DFT results

PBEsol on HSE06 geometries run on monoclinic hafnium(IV) oxide in P21/c, no. 14, W-O pair (W_Hf–O_i), charge +1, spin 1/2, about C1 symmetry, nucleus: W with 7 O at 1.87 to 2.29 Å, part of the defect, 3.72 Å from the atom with the most spin (remark: transition-metal guests' couplings missed their lab check; this charge is never the stable one; the isotropic part lacks core polarization) finished: anisotropic ¹⁸³W hyperfine coupling constant b (A∥ = a + 2b) = -0.16 MHz